DFT results

At the DFT-r2SCAN level, an H atom (of a hydroxyl; nearest O at 1.004 and 1.68 Å; its O has Zn at 2.01 Å (which has 4 O), Zn at 2.03 Å (4 O), In at 2.19 Å (6 O)) at interstitial H (charge +1; as a hydroxyl; nearest metals Zn at 2.4 Å, Zn at 2.4 Å, In at 2.6 Å, Zn at 2.7 Å and In at 2.9 Å) in amorphous InGaZnO4 (cooled at 3 K/ps) (remark: such values missed their lab check, which had only other elements; a learned potential made the glass) shows a quadrupole coupling C_Q of ²H of 0.184 MHz and a field-gradient asymmetry η of 0.02.